[PBEsol, harmonic] SnPm3Se2 (space group Immm, #71): Sn-sublattice mean force constant with the PBEsol functional = 127 N/m
[PBEsol, harmonic] ErIrSn (space group P-62m): Sn-sublattice mean force constant with the PBEsol functional = 155 N/m